At the r2SCAN level, VHfZrNbO₈ [I4̄] shows an electron effective mass m* of 1.42 mₑ.
At the PET-MAD-S 1.6+D3(BJ) (machine-learned potential) level, RbBF4 [Cmcm] shows a formation energy from the elements of -3.26 eV/atom. In experiments on RbBF4 (Pnma), the formation enthalpy is -1880 kJ/mol, or -3.247 eV/atom.
According to rSCAN, neutral interstitial Ga in ordered Ga₀.₂Al₀.₈P [Imm2] (30-atom host supercell, chemical potentials taken from the elemental phases) (remark: doubtful: it includes the strain energy of another functional's geometry) has a ΔE_f of 4.07 eV.
At the WC level, Hf₂InC MAX phase (at a (0001) biaxial strain of +1.5%, indices referred to the ordered structure's axes) shows a DOS near E_F (about ±0.4 eV) of 0.284 states/eV per atom.
At the PBEsol level, Ta-site Sn in C15 TaV₂ [Fd3̄m] (substituted fraction x = 1/8) shows a DOS near E_F (about ±0.4 eV) of 1.146 states/eV per atom.
At the PBE level, a (112̄0)-oriented ordered Cd₀.₂Hg₀.₂Zn₀.₆S surface [R3m] (7.8 Å thick) (remark: doubtful: it includes the strain energy of another functional's geometry) shows a specific surface energy of 0.32 J/m^2.
According to MS2, CuRh [P4/mmm] has a mixing enthalpy (reference states: Rh and Cu, both in space group Fm3̄m) of 173.6 meV per atom.
According to PBEsol, neutral Cu at an interstitial site in hexagonal La₂O₃ (30-atom supercell, La-rich conditions) has a ΔE_f of 4.13 eV.
According to HSE06@PBE, an ultrathin sheet of ordered SnS₀.₅Se₀.₅ [Pmc2₁] (N = 3 layers) has a calculated electronic band gap of 1.24 eV.
According to PBEsol, Cu₂MnSn [Ama2] (remark: not the ground state) has a DOS near E_F (about ±0.2 eV) of 0.677 states/eV per atom, a spin polarization P close to the Fermi level of -25.60 % and a maximum local spin moment of 2.473 μB. As measured, Cu2MnSn (Heusler, Fm-3m) has an ordered moment of 4.1 μB (for Mn).
According to PBE, a (100) slab of ordered W₀.₅Mo₀.₅ (approx. thickness 8 Å, Ta instead of the outermost Mo) has a work function Φ of 4.02 eV.
At the HSEsol level, an ultrathin sheet of ordered Hf₀.₅Zr₀.₅S₀.₅SeTe₀.₅ shows a VBM depth below vacuum of 5.53 eV.